DFT results

rock salt CaSe
functional: LDA
G_VRH: 37.94 GPa
VRH-averaged elastic modulus E: 93.33 GPa
c11: 133.5 GPa
c12: 19.65 GPa
c44: 28.75 GPa
ω_max(Γ) of the simulation cell: 210.0 1/cm

GeSiCSn (R3m, no. 160)
functional: AM05
mean atomic volume: 18.4 Å3/atom

ordered Ba0.5Sr0.5F (R-3m, no. 166)
functional: SOGGA
G_VRH: 16.31 GPa
VRH-averaged elastic modulus E: 42.75 GPa
c11: 61.40 GPa
c12: 28.11 GPa
c13: 23.77 GPa
c33: 64.61 GPa

PN2Cl5 (P1, no. 1)
functional: HSE06+D3(BJ)
ΔE_f: -0.55 eV atom⁻¹

HfTiV4 (F-43m)
functional: PBEsol
theoretical VBM–CBM gap: 0.00 eV

NbWRu6Si4 (I4/mmm, no. 139), at 6 GPa
functional: PET-OMat-S (machine-learned potential)
wavenumber of the lowest-lying optical phonon at the Brillouin zone centre (negative if imaginary): 71.76 1/cm

ordered Cs2ZnSn0.5Si0.5 (Amm2, no. 38)
functional: MS-B86bl
ΔE_f: -0.04 eV atom⁻¹

In6P3AsSb2 (P3m1, no. 156), -1.5% uniaxial deformation along [1-100], cell otherwise fixed
functional: SG4
wavenumber of the lowest-lying optical phonon at the Brillouin zone centre (negative if imaginary): 20.09 1/cm

W2InGaO8 (Imm2)
functional: HSE06
remark: doubtful: a missing or small moment may come from starting with too little spin, or none
mean density of states in a window of roughly ±0.4 eV centred on E_F: 0.303 states/eV per atom

Ba2TeCl2 (P-3m1, no. 164)
functional: LDA
remark: doubtful
harmonic average of the effective mass of holes over crystal directions: 1.612 m_e

Ga3AlPSb3 (Cm), +2% biaxial strain in the (010) plane, other dimensions held
functional: PET-OMat-S (machine-learned potential)
wavenumber of the lowest-lying optical phonon at the Brillouin zone centre (negative if imaginary): 48.51 1/cm

PtIn2 (Fm-3m, no. 225), under uniaxial strain of +0.75% in the [110] direction
functional: HSE06
theoretical VBM–CBM gap: 0.00 eV

KTiF2Br2 (P4/mmm, no. 123)
functional: r2SCAN
mean atomic volume: 22.9 Å3/atom

La2FeAlO6 (I4/m, no. 87), -1.5% equibiaxial strain in (001)
functional: SevenNet-0 (machine-learned potential)
remark: not the ground state; without LO-TO splitting
highest-frequency Γ mode without LO–TO splitting: 684 1/cm

Zr2PtPdGe2 (P-6m2, no. 187)
functional: r2SCAN
ΔE_f: -0.84 eV atom⁻¹

Ta2W3V4 (P-3m1)
functional: MACE-MPA-0 (machine-learned potential)
remark: without LO-TO splitting
highest-frequency Γ mode without LO–TO splitting: 248 1/cm

Tl2HfBr6 (C2/m, no. 12)
functional: WC
theoretical minimum direct band gap: 2.929 eV

WCo4Al3 (I4/mmm), on the lattice of WRu4Al3
functional: r2SCAN+rVV10
theoretical VBM–CBM gap: 0.00 eV

Y2PdAg (P4/mmm, no. 123)
functional: PBEsol
c13: 70.52 GPa
c33: 113.0 GPa
c44: 32.56 GPa
ħω_p (directional average): 5.594 eV
intraband plasma frequency ω_p (E ∥ ab): 5.655 eV
Drude plasma frequency for light polarized along c: 5.469 eV

MoPt2Ag (P4/mmm)
functional: HSE12s
mean atomic volume: 15.5 Å3/atom

LiY4Zn2Al (R-3m, no. 166)
functional: r2SCAN
mass per unit volume: 4.584 g/cm^3
⟨d_NN⟩: 3.096 Å
length of lattice vector a: 5.097 Å
lattice parameter c: 25.13 Å
⟨d_NN⟩ (Li site, 14-fold coordination): 3.327 Å

Sr2CaF6 (Immm, no. 71)
functional: TASK
remark: doubtful
average electron effective mass: 0.65 m_e

ordered AlAs0.8Sb0.2 (I-4m2, no. 119)
functional: rSCAN
remark: doubtful
harmonic average of the effective mass of holes over crystal directions: 0.275 m_e

Ti4AuZn (P4/mmm), on the lattice of Ti4NiZn
functional: HSE06
theoretical VBM–CBM gap: 0.00 eV